Calculated properties

At the DFT-r2SCAN level, B migration by the interstitial mechanism in ZrSi2 (space group Cmcm) (at rest B takes a site of Si and pushes that atom out, at the highest saddle for diffusion within the (010) plane, B next to 2 Si and 1 Zr, host Si displaced off the lattice sites) shows a lower vibrational energy ħω of B perpendicular to the migration path (host atoms fixed) of 45 meV and an energy ħω of the higher of the two B modes transverse to the diffusion path (frozen lattice) of 95 meV.
According to DFT-r2SCAN, B at a vacancy trap on the Ta sublattice of hexagonal TaN (tantalum nitride) (space group P-62m, #189) (lowest in energy of the symmetry-distinct Ta sites, B–N coordination number 2) has a ħω_min of the three B normal modes (frozen host) of 60 meV, an intermediate ħω of the three localized B modes in a rigid host lattice of 72 meV and a highest of the three localised-mode energies of boron (frozen host) of 87 meV.
At the DFT-r2SCAN level, B trapped at a vacancy in Zr (space group P63/mmc) (B next to 6 Zr) shows a ħω_min of the three B normal modes (frozen host) of 62 meV, an intermediate ħω of the three localized B modes in a rigid host lattice of 67 meV and a highest of the three localised-mode energies of boron (frozen host) of 68 meV.
According to DFT-r2SCAN, B trapped at a vacancy of Al in Ta2AlC (space group P63/mmc) (B next to 4 Al and 6 Ta) has a ħω_min of the three B normal modes (frozen host) of 24 meV, an intermediate ħω of the three localized B modes in a rigid host lattice of 35 meV and a highest of the three localised-mode energies of boron (frozen host) of 39 meV.